{"compound": "amorphous InGaZnO4 cooled from the melt at 3 K/ps", "system": "In atom (bonded to 5 O at 2.06 to 2.45 Å), defect-free, quenched sample 4", "method": "HSE06 on r²SCAN geometries", "remark": "such values missed their lab check, which had only other elements; a learned potential made the glass", "quadrupole coupling C_Q of ¹¹⁵In [MHz]": 312}